DFT results

At the DD-PBE0 on HSE06 geometries level, a Ru atom occupying a Ga lattice site in hexagonal gallium mononitride (charge +2, spin 1/2, about Cs symmetry, nucleus: Ga with 4 N at 1.92 to 2.05 Å, 3.24 Å from the atom with the most spin, mean of 2 alike) shows a ⁶⁹Ga quadrupole coupling constant of 32.2 MHz and a N↑ − N↓ in the atom's Voronoi cell of 0.011 electrons.